Simulation summary

According to r2SCAN+D3(BJ), monoclinic C12H8AgN5O3 (No. 5) (at 2 GPa) (remark: doubtful) has a hole effective mass (harmonic mean over directions) of 3.971 m₀.
At the PBEsol level, K4NaLiB2P4 (Cm) shows a hole effective mass (harmonic mean over directions) of 1.068 m₀ and a median photon energy hν for optical transitions of 3.969 eV.
At the r2SCAN level, orthorhombic C4H6O2 (No. 43) (at 2 GPa) shows a hole effective mass (harmonic mean over directions) of 3.714 m₀.
According to PBEsol, HfSnO4 (P-4m2) (at 9 GPa) has a hole effective mass (harmonic mean over directions) of 1.460 m₀.
At the AK13 level, monoclinic C14H24Si2 (No. 12) (at 1 GPa) (remark: doubtful) shows a hole effective mass (harmonic mean over directions) of 4.536 m₀.
At the r2SCAN level, Mg2Hg2SSe3 (R3m) shows a hole effective mass (harmonic mean over directions) of 0.174 m₀.
At the HISS level, trigonal MnLaSbO6 (No. 149) (at 9 GPa) (remark: doubtful) shows a hole effective mass (harmonic mean over directions) of 1.672 m₀.
At the N12 level, Rb2CaMgSb2 (I4mm) (remark: doubtful) shows a hole effective mass (harmonic mean over directions) of 1.332 m₀.
Experimentally, SiC (4H, P63mc) has a hole mass of 1 m_e (300 K). According to vdW-DF, SiC (I-4) has a hole effective mass (harmonic mean over directions) of 0.509 m₀.
At the OFR2 level, InSbSSe2 (P3m1) (-1% uniaxial strain along [11-20]) shows a hole effective mass (harmonic mean over directions) of 0.519 m₀ and a median photon energy hν for optical transitions of 3.145 eV.
At the MS1 level, cubic TaRb3Te4 (No. 217) (+1.2% biaxial strain in the (001) plane) shows a hole effective mass (harmonic mean over directions) of 0.973 m₀, a strain energy of 0.908 meV/atom and an average in-plane normal stress (+ tensile, − compressive) of 0.295 GPa.
At the r2SCAN level, trigonal Ge6SSe3Te2 (No. 156) (+1% biaxial strain in the (0001) plane) shows a hole effective mass (harmonic mean over directions) of 0.385 m₀, a strain energy of 1.407 meV/atom and an average in-plane normal stress (+ tensile, − compressive) of 0.917 GPa.